Computed values

Mg2LaYPd2Si4 (#21) was studied in PBEsol, where its isotropic aggregate V_P equals 5.893 km s⁻¹, its v_t (polycrystal) equals 3.417 km s⁻¹ and its Debye temperature Θ_D from the average sound velocity equals 429.7 K. Within vdW-DF3-opt1, Sr4TeS3 (Pm-3m) is found to have an isotropic aggregate V_P of 4.680 km s⁻¹, a v_t (polycrystal) of 2.755 km s⁻¹ and a Debye temperature Θ_D from the average sound velocity of 295.2 K. Heusler ScCu2In (#225) was studied in PET-OMAD-S (machine-learned potential), where its isotropic aggregate V_P equals 4.643 km s⁻¹, its v_t (polycrystal) equals 2.475 km s⁻¹ and its Debye temperature Θ_D from the average sound velocity equals 328.5 K. Within HSE06, Ti6Nb2CN (#225) is found to have an isotropic aggregate V_P of 7.337 km s⁻¹, a v_t (polycrystal) of 4.025 km s⁻¹ and a Debye temperature Θ_D from the average sound velocity of 546.8 K.